Simulation summary

Q: What does r²SCAN+rVV10 give for CaPb4S5 [Immm]?
A: The cell volume per atom is 25.6 Å^3/atom.

Task: estimate the DFT (LDA) result for MnAuCuGeSe₄ [I4̄].
Answer: magnetic moment per atom 0.60 μ_B/atom

Task: estimate the PET-OMat-S (machine-learned potential) result for ZnGaTa₄C₂ [P6̄m2] (remark: without LO-TO splitting).
Answer: highest optical phonon frequency at Γ 671 cm⁻¹

Q: What does DFT (PBEsol) give for MoVN₂ [Amm2]?
A: The electron-phonon resistivity at 300 K is 12.4 μΩ-cm.